Simulation summary

At the r2SCAN+rVV10 level, polar orthorhombic (Pca21) HfO2 with Ca on 3.12% of the cation sites and compensating vacancies on 1.56% of the O sites (film orientation (001), biaxial strain -1%, one Hf31CaO63 SQS, switching path: uniform, polar ↔ spacer layer swap) shows a mean anion displacement relative to the cations of 0.558 Å and an effective charge of an anion over its travel of -1.99 e.